First-principles data

HSE predicts that the (101) surface plane of intermetallic Zr₄PdAg [P4/mmm] (thickness t = 12.6 Å) has a density of states within about 0.2 eV of the Fermi level of 0.628 states/eV per atom.
HSE gives Ni3Ge [Pmmn] a density of states within about 0.2 eV of the Fermi level of 0.379 states/eV per atom.
GGA-PBEsol gives Y₂FeNiGe₄ (yttrium iron nickel germanide) [Amm2] a density of states within about 0.2 eV of the Fermi level of 0.633 states/eV per atom, a shear modulus (Hill average) of 35.35 GPa, a Young's modulus (Hill average) of 95.99 GPa, a Poisson's ratio (Hill average) of 0.358, a longitudinal speed of sound in a polycrystal of 4.782 km/s and a transverse speed of sound in a polycrystal of 2.252 km/s.
HSEsol gives the (100) surface plane of intermetallic TiAg₄ [I4/m] (thickness t = 12.8 Å) (remark: doubtful: the average over energy may be far from the value at the Fermi level itself, and can even change the other way) a density of states within about 0.2 eV of the Fermi level of 0.455 states/eV per atom.
HISS gives the (010) surface plane of ScZr₅N₆ (scandium zirconium nitride) [C2/m] (thickness t = 14.5 Å) (remark: doubtful) a density of states within about 0.2 eV of the Fermi level of 0.277 states/eV per atom.
mBEEF gives the (101) surface plane of intermetallic PtPd₂Al [I4/mcm] (thickness t = 8.9 Å) a density of states within about 0.2 eV of the Fermi level of 0.580 states/eV per atom.
LDA predicts that Ta5Pd [P4/mmm] has a density of states within about 0.2 eV of the Fermi level of 0.989 states/eV per atom.
r²SCAN predicts that a (10-10)-cut slab of intermetallic CaMgAu₂ (around 9 Å in thickness, indices relative to the ordered structure's axes, outermost Au exchanged for Pd) (remark: doubtful) has a density of states within about 0.2 eV of the Fermi level of 0.382 states/eV per atom.